Formula, Symmetry, System, Method, Result
InSbSTe2, -, two-dimensional crystal, SevenNet-l3i5+D3(BJ) (machine-learned potential), minimum optical phonon frequency ω_min at the Γ point (imaginary modes negative) 29.82 cm^-1
IrCoAl2 intermetallic, "Fm-3m, No. 225", [111] axis strained uniaxially by +2%, LDA, DOS near EF (about ±0.2 eV) 0.403 states/eV per atom; average vF 3.574 10⁵ m/s